Calculated properties

intermetallic SrPt2In7 in I4/mmm by r2SCAN → optical reflectivity R at 450 nm 67 %, optical reflectivity R at 550 nm 65 %, optical reflectivity R at 633 nm 64 %, optical reflectivity R at 650 nm 64 %